Simulation summary

hexagonal Sc2O3 (scandium(III) oxide) [P63cm] | r2SCAN | net magnetic moment μ 0.00 Bohr magnetons per atom
trigonal Zn2N [P-3m1] | r2SCAN | atomic volume 12.7 Å3/atom